monoclinic Ni₇Co₂Sc₃ in #12
functional: GGA-PBEsol
density of states within about 0.4 eV of the Fermi energy: 1.034 states/eV per atom
spin polarization near the Fermi level: -32.04 %
maximum local spin moment: 1.309 Bohr magnetons

L10 CoPt in P4/mmm, Y substituting for Pt, 1 in 16
functional: PBEsol+SOC
density of states within about 0.4 eV of the Fermi energy: 1.249 states/eV per atom
net spin magnetization integrated over the cell: 34.12 Bohr magnetons
maximum local spin moment: 1.850 Bohr magnetons
maximum magnitude of the site-projected orbital moment: 0.101 Bohr magnetons

monoclinic InNi₅Ca in #12, Au at the Ni position (6-fold site), substitution level 1/30
functional: r²SCAN
density of states within about 0.4 eV of the Fermi energy: 0.834 states/eV per atom
spin polarization near the Fermi level: -36.61 %
net spin magnetization integrated over the cell: 7.977 Bohr magnetons
maximum local spin moment: 0.479 Bohr magnetons

hexagonal W₂NbZrN₄ in #187
functional: r²SCAN-L
density of states within about 0.4 eV of the Fermi energy: 0.272 states/eV per atom